Calculated properties

interstitial O near the interface of monoclinic HfO2(001) on amorphous SiO2, 0.1 Å into the monoclinic HfO2 from interface 1, bonded to 1 O at charge +2, bonded to 2 Si at charge -2; r2SCAN meta-GGA (remark: one site in one model; includes a wider rearrangement of the stack; not converged with the cell's size; its depth differs with its charge; the same calculation in HSE06 missed its lab check); E_t − E_V (-1/-2, m-HfO2) 1.32 eV
monoclinic ZrO2 [P21/c, #14], (V_{O}–Ga_{Zr}) defect complex, charge -2, spin 1/2, on the O site with 3 Zr at a mean 2.09 Å, about C1 symmetry, nucleus: Zr with 6 O at 2.11 to 2.26 Å, with the most spin; HSE06 hybrid DFT (remark: hardly checked against measurements for such a metal; much of the isotropic part may be the PAW potential's error; the isotropic part is numerically unsure by about 3 MHz; the orbital term is left out, and may be large; the isotropic part lacks core polarization); ⁹¹Zr principal hyperfine coupling constant of smallest magnitude 44.5 MHz; zirconium-91 principal hyperfine coupling (intermediate in magnitude) 68.3 MHz; ⁹¹Zr principal hyperfine coupling constant of largest magnitude 94.6 MHz
non-crystalline In-Ga oxide of metal composition In:Ga = 2:1, In atom (bonded to 5 O; 3.21 Å from the defect) at interstitial H (charge -1; as H on metal; nearest metals In at 1.9 Å, In at 1.9 Å, Ga at 2.3 Å, In at 3.2 Å and Ga at 3.3 Å); r2SCAN meta-GGA (remark: not checked against measurements; a learned potential made the glass; usually not the lowest form at this charge; without the cell's charged background, about 0.2 eV higher per unit of positive charge; with the core hole its sign may differ); In 1s binding energy shift in the initial-state approximation, relative to the In mean in the pristine film 0.08 eV; In 1s BE shift (initial state only, same atom, defective minus pristine) -0.32 eV
V_O near the HfO2/GaN(0001) interface, depth 0.8 Å in a-HfO2 from interface 1 with the Ga face (0001) of GaN, site with 1 Ga and 2 Hf neighbours; HISS (remark: one site in one model; a metastable level in HSE06; includes a wider rearrangement of the stack; not converged with the cell's size; the same calculation in HSE06 missed its lab check); +1/0 CTL relative to the GaN VBM 2.44 eV
gaseous WOCl, name: chlorooxotungsten; binary-encounter-Bethe (BEB) theory on G0W0 levels//ωB97X-D3(BJ) (remark: not checked against measurements); total ionization cross section at an incident electron energy of 70 eV 10.1 Å²; total ionization cross section at an incident electron energy of 100 eV 9.85 Å²; total ionization cross section at an incident electron energy of 200 eV 7.88 Å²; total ionization cross section at an incident electron energy of 500 eV 4.67 Å²; total ionization cross section at an incident electron energy of 1000 eV 2.84 Å²
homogeneous gas reaction Sn(CH3)4 + OH → Sn(CH2)(CH3)3 + H2O (abstraction route); transition-state theory with Eckart tunneling on r²SCAN-D4//ωB97X-D3(BJ); log10 of the bimolecular rate constant in cm³/(molecule·s) at 100 °C (high-pressure limit) -9.3; log10 of the bimolecular rate constant in cm³/(molecule·s) at 200 °C (high-pressure limit) -9.4; log10 of the bimolecular rate constant in cm³/(molecule·s) at 300 °C (high-pressure limit) -9.7; log10 of the bimolecular rate constant in cm³/(molecule·s) at 400 °C (high-pressure limit) -9.9
hydrogenated amorphous silicon carbonitride (a-SiCN:H, 21 at.% H, Si46N32C26H28 cell), reaction Si-H + HBr → Si-Br + H2 of one molecule with one Si-H bond, Si–H 1.49 Å, one bond taken as typical, target Si bearing 1 H, 1 N and 2 C, outgoing H linked to 1 Si; transition-state theory on r²SCAN+rVV10 (remark: not checked against measurements; the glass is a bond-switching model; no tunnelling or back reaction); log₁₀(k_0/s⁻¹) at 25 °C, with the zero-point term absorbed into the prefactor k_0 13.9; log₁₀(k_0/s⁻¹) at 400 °C, with the zero-point term absorbed into the prefactor k_0 13.3; log₁₀(k_0/s⁻¹) at 900 °C, with the zero-point term absorbed into the prefactor k_0 13.1
amorphous Ga-Zn oxide (Ga:Zn = 5:1), Ga atom (neighbours O at 1.87, 1.88, 1.90, 1.95 and 2.18 Å; nearest metal Ga at 2.91 Å; 6.79 Å from the defect) at an O vacancy (charge +1; the missing O was bonded to 4 Ga; nearest metals Ga at 1.8 Å, Ga at 2.0 Å, Ga at 2.2 Å, Ga at 2.4 Å and Ga at 3.0 Å); LAK on r²SCAN geometries (remark: not checked against measurements; a learned potential made the glass; the isotropic part lacks core polarization; this form is never the stable one in HSE06); Ga-69 isotropic HFCC 102 MHz; ⁶⁹Ga principal hyperfine coupling (smallest in magnitude) 99.0 MHz; principal value of A(⁶⁹Ga) with the second-largest magnitude 99.0 MHz; principal ⁶⁹Ga hyperfine coupling constant of largest magnitude 108 MHz
reaction Rh(MeCp)(chd)* → Rh(chd)* + (MeCp)* on Rh(111) precovered with 7.6 CO per nm², 1.57 nm² cell, chd: 1,3-cyclohexadiene; harmonic transition-state theory on r²SCAN+rVV10//rev-vdW-DF2 (remark: the same calculation in rev-vdW-DF2 missed its lab check on clean surfaces' barriers; any barrier to entering the layer is left out; the saddle is mainly another motion than the bond's breaking; the slab's lower magnetic state isn't used; may be too fast, as any rise to the separated fragments isn't counted); log10 of the probability of reaction per impinging gas molecule at 300 °C, provided the layer does not block it 0.0
wurtzite GaN [P63mc], Be on Ga's site next to Be on Ga's site, charge -1, Cs symmetry, local vibrational mode: the 4th highest of 9, in a phonon gap; r2SCAN meta-GGA (remark: its lab check passed, but had no case like this); mode frequency (harmonic) 491 cm⁻¹; harmonic frequency ω with nitrogen-15 substituted for one nitrogen-14 atom at a distance of 1.77 Å from the defect's beryllium 486 cm⁻¹
Pmc2₁ MgZnO2 with an Zr-for-Mg substitution level of 3.12% (6.6×10²⁰ cm⁻³), ordered alloy host at its undoped r2SCAN lattice constants, with a periodic neutral impurity array; r2SCAN meta-GGA (remark: the same calculation in HSE06 missed its lab check); change in the electron optical mass on including SOC (rigid bands of the undoped host filled with as many electrons) 0.0 %
Si2H6 on the pristine bixbyite In2O3 (111) surface, non-dissociative adsorption, θ = 0.56 nm⁻²; RPBE-D3//r²SCAN+rVV10 (remark: not checked against measurements; at best metastable, as a reacted form is lower in r2SCAN+rVV10); energy of adsorption, negative when adsorption is favorable -0.49 eV
non-crystalline Ga-Zn oxide of metal composition Ga:Zn = 1:1, O atom (bonded to 1 Ga and 2 Zn; 3.52 Å from the defect) at interstitial H (charge +1; as a hydroxyl; nearest metals Ga at 2.4 Å, Zn at 2.6 Å, Ga at 3.2 Å, Zn at 3.4 Å and Zn at 3.6 Å); r2SCAN meta-GGA (remark: such values missed their lab check; a learned potential made the glass; includes a lasting rearrangement of the glass); electric quadrupole coupling constant C_Q of the O-17 nucleus 4.64 MHz; electric-field-gradient (EFG) asymmetry η 0.11
non-crystalline In–Ga–Zn oxide with [In]:[Ga]:[Zn] = 1:3:6, In atom (bonded to 5 O; 3.01 Å from the defect) at interstitial H (charge -1; as a hydroxyl; nearest metals Ga at 2.5 Å, Zn at 2.5 Å, In at 3.0 Å, In at 3.0 Å and Ga at 3.0 Å); r2SCAN meta-GGA (remark: such values missed their lab check, which had only other elements; a learned potential made the glass; it may ionize in a larger cell; metals trap two of the electrons, and in HSE06 such forms are almost never as stable as charge +1); ¹¹⁵In quadrupole coupling C_Q (eQV_zz/h) -213 MHz; electric-field-gradient (EFG) asymmetry η 0.57
wet-etch step in which aqueous HF breaks the Ge-O bond of GeH2(GeH3)-OH (a cluster representing germanium), 3 added explicit waters, c(etchant) = 1 mol/L, along the associative path; PBE0-D3(BJ)/SMD//B3LYP-D4 (remark: this method missed its lab check; no saddle was found, so a constrained structure stands in for it); ΔG‡(TS2) with respect to the separated reactants for Ge–O bond scission at 25 °C 18.0 kJ/mol
β-Si3N4 [P63/m, #176], (Mg_{Si}–B_{Si}) defect complex, lowest formation energy configuration for each q; DD-r²SCAN (remark: the pair may not be bound; not checked against measurements); relaxation volume for q = -3, E_F at the VBM 4.0 Å^3; relaxation volume for q = -3, E_F at the CBM -2.8 Å^3; strain derivative of the defect formation energy, dE_f/dε, for biaxial tension in the (001) plane, q = -3, E_F at the VBM -64 meV/%; minimum ∂E_form/∂ε over orientations, uniaxial tension along [100] with lateral relaxation, charge state -3, Fermi level at E_v -72 meV/%; strain coefficient of the formation energy (tension positive) for uniaxial loading along [100] with free lateral relaxation, most positive over orientations, charge -3, Fermi level at E_V 21 meV/%
ferroelectric LiTaO3 [R3c, #161], Sn_{Ta} defect; HSE06 hybrid DFT (remark: the carriers may be the host's own; a charge may not be stable; not checked against measurements); most positive stable charge state 3 e
amorphous SiBCN with 8% H (modelled as Si28B24N54C8H10), reaction Si-C + CH3OH → Si-OCH3 + H-C of one molecule with one Si-C bond, at one 1.9 Å bond picked as typical, with the attacked Si bonded to 3 N and 1 C, and the leaving C to 2 B and 2 Si at angles of 99°, 107° and 119° to the bond, at the transition state; r²SCAN+rVV10 (remark: the glass is a bond-switching model; other bonds change too; the highest of 2 saddles); atoms-in-molecules (AIM) charge on the Si undergoing attack 2.99 e; AIM charge on the departing carbon atom -2.51 e; q_Bader(O of the molecule) -1.34 e; atoms-in-molecules (AIM) net charge of the transferred hydrogen 0.38 e
one I atom filling a single Ni vacancy 4.3 Å beneath the Al-terminated (100) facet of NiAl; r²SCAN+rVV10 on rescaled rev-vdW-DF2 geometries (remark: the same calculation in rev-vdW-DF2 missed its lab check on pure metals; the clean slab may be magnetic); formation energy of substitutional I on the Ni site, with μ_I from gas-phase HI − ½ H2 and μ_Ni from ferromagnetic bulk Ni 6.54 eV
non-crystalline In–Ga–Zn oxide with [In]:[Ga]:[Zn] = 1:4:1, In atom (with a share of the trapped electrons; neighbours O at 2.12, 2.20, 2.34 and 2.50 Å; nearest metal Ga at 2.67 Å; 1.83 Å from the defect) at an O vacancy holding one H (charge -1; as H on metal; the missing O was bonded to 1 In, 1 Ga and 1 Zn; nearest metals Ga at 1.5 Å, In at 1.8 Å, Zn at 2.3 Å, In at 3.4 Å and Ga at 3.6 Å); HSE06 on r²SCAN geometries (remark: such values missed their lab check, which had only other elements; a learned potential made the glass; metals trap two of the electrons, and in HSE06 such forms are almost never as stable as charge +1); ¹¹⁵In quadrupole coupling C_Q (eQV_zz/h) -414 MHz; electric-field-gradient (EFG) asymmetry η 0.79
am-HfO2 with a surface OH concentration of 6.7 per nm², surface O atom (bonded to H and Hf, and to Ta of the adsorbate; donating an H bond to O; level with the adsorbate-free surface's top heavy atom) beside the adsorbed product of the step O-H* + Ta(NMe2)5 → O-Ta(NMe2)4* + HNMe2, adsorbed at an areal density of 0.84/nm²; PBEsol ΔSCF on r²SCAN+rVV10 geometries (remark: its lab check passed, but had no case like this; one small patch, and a learned potential made the glass; the product may have lower forms); O 1s core ionization energy (relative to the vacuum level of the surface with no adsorbate, calibrated using one experimental peak) 535.63 eV; ΔBE(O 1s) vs. the substrate peak 1.12 eV
4-layer stack of WSi2N4 in AbBcBbA CaAbAaC AbBcBbA BcCaCcB stacking, stacking notation starts at the bottom, capitals mark anions; optB86b-vdW (remark: not checked against measurements); lattice constant set equal to that of the freestanding monolayer 2.908 Å; dipole potential step (upper vacuum relative to lower vacuum) 141.1 mV; out-of-plane 2D polarization (positive upward) 1.249 pC/m
4H-SiC [P63mc, #186], (Sc_{Si}–O_{C}) defect complex, 4H polytype, charge 0, spin 1/2, on the hexagonal site of C and the quasi-cubic site of Si, about C1 symmetry, nucleus: Si with 3 C at 1.86 to 1.87 Å, with the most spin; HSE06 hybrid DFT (remark: the isotropic part lacks core polarization); isotropic HFCC of ²⁹Si -337 MHz; anisotropic ²⁹Si hyperfine constant b (A∥ = a + 2b) -59.6 MHz
TiN [Fm-3m, #225], solute Ga atoms, chemical potentials bounded by the elemental phases or spontaneous vacancy formation, competing compounds not considered; PBEsol on r²SCAN geometries (remark: not checked against measurements); activation energy for interstitial diffusion at equilibrium under Ti-rich conditions, referenced to the most stable site 8.47 eV; activation energy for interstitial diffusion at equilibrium under N-rich conditions, referenced to the most stable site 11.00 eV
YAG (Y3Al5O12) [Ia-3d, #230], Pd_{Al} defect, Wyckoff 16a site, 6-fold coordinated by O, mean neighbour distance 1.92 Å; G0W0 from r²SCAN + r²SCAN relaxation energies (remark: less sure for a partly filled d or f shell; a charge may not be stable; the host's gap may be too narrow; not converged with the cell's size; not checked against measurements); (-3/-2) defect level above the top of the valence band 6.01 eV
rutile TiO2 [P42/mnm], Ga on Ti's site next to interstitial H, charge 0, C1 symmetry, local vibrational mode: the highest of 2, mainly a stretch of O-H; PBEsol at r²SCAN's lattice (remark: the perfect host has unstable modes in r2SCAN); mode frequency (harmonic) 3341 cm⁻¹
symmetrically dimerized bare diamond(100)(2×1) surface, surface C atom (bonded to H and 3 C; 0.1 Å above the adsorbate-free surface's top heavy atom) beside reacted Hf(NMe2)4 (split into C8H23HfN4 (on C) and H (on C)), adsorbed at an areal density of 0.99/nm²; r²SCAN ΔSCF on r²SCAN+rVV10 geometries (remark: its lab check passed, but had no case like this; other products may be lower); C 1s core ionization energy (relative to the vacuum level of the surface with no adsorbate, calibrated using one experimental peak) 290.25 eV; ΔBE(C 1s) vs. the substrate peak -0.70 eV; initial-state component of the C 1s binding energy shift with respect to the substrate line -0.81 eV; C 1s final-state shift vs. the substrate line 0.11 eV
gaseous AlH3(CO), name: carbonyltrihydridoaluminium; binary-encounter-Bethe (BEB) theory on G0W0 levels//ωB97X-D3(BJ) (remark: not checked against measurements); Maxwell-averaged electron ionisation rate coefficient ⟨σv⟩ at T_e = 2 eV 1.9e-16 m³/s; Maxwell-averaged electron ionisation rate coefficient ⟨σv⟩ at T_e = 3 eV 1.6e-15 m³/s; Maxwell-averaged electron ionisation rate coefficient ⟨σv⟩ at T_e = 5 eV 1.1e-14 m³/s; Maxwell-averaged electron ionisation rate coefficient ⟨σv⟩ at T_e = 10 eV 5.5e-14 m³/s
an interstitial O at the 180° domain wall on (100) in polar orthorhombic (Pca21) Hf0.5Zr0.5O2, with the tetragonal pattern reversed and the polar layers in register, cations ordered in planes that alternate along c, charge -2, defect at (0, 0, 0.5) of the non-polar parent's cell, one defect per 51 Å² of wall, wall moving with oxygen crossing the cation plane; PBEsol on r²SCAN+rVV10 geometries (remark: not checked against measurements; the extra O can hold its layer partly reversed; the wall slides freely from some places; a well on the path isn't counted; uncorrected for its images' field, which can attract the wall); overall DW propagation barrier across the defect site (easier direction) 0.498 eV; highest overall energy barrier for domain-wall motion past the defect in the harder direction 0.539 eV
N-substituted t-phase ZrO2 (space group P42/nmc), 3.12% of anion sites N, 1.56% of O sites vacant for charge compensation, coherent with the polar phase's (111) plane at +2% biaxial strain, in its own energetically preferred orientation, Zr32O61N2 simulation cell; r2SCAN meta-GGA (remark: the same calculation in r2SCAN+rVV10 missed its lab check; the tetragonal cell is distorted, and is tetragonal only on average); energy relative to the polar o-phase (Pca2_1) film 2.1 meV per formula unit
polar Pca2₁ HfO2 with anion-site C at 1.56% and charge-compensating O vacancies at 1.56% of the O sites, cell and ions relaxed to zero stress, Hf32CO62 cell, single-domain state, 1 along the long axis, 3 along P measured from the fluorite phase; HSE06 hybrid DFT (remark: not checked against measurements); elastic constant C44 91 GPa; elastic constant C55 81 GPa; elastic constant C66 118 GPa
Cu [Fm-3m], randomly placed Nb atoms on Cu sites, 12.0 per 100 lattice sites; DFT (PBEsol); root mean square deviation (RMSD) of atomic positions from the lattice sites 0.11 Å; ε₁,max over all cells, relative to the perfect crystal at equal volume, ±2 points 0.5 %